Calculated properties

* Mn6CrO7 (I-4m2): DFT (r2SCAN) lattice mismatch strain on Ni(001) (best symmetry-preserving match) 4.2 %, area of the smallest cell lattice-matched to nickel (001) to within 2% 54 Å², misfit strain ε on Ni(001) (optimal simple match with symmetry preserved) 4.2 %, in-plane strain for the best simple epitaxial match to the nickel (001) substrate 4.2 %